With PBEsol+DMFT, we obtain for the As(S) defect (site 1 of 3) in GaMnLa3S7 (P63) (substituted fraction x = 1/14) (remark: not the ground state) a maximum long-time d-shell magnetic moment in the paramagnetic phase of 4.608 Bohr magnetons and a maximum instantaneous local moment of a d shell of 4.652 Bohr magnetons.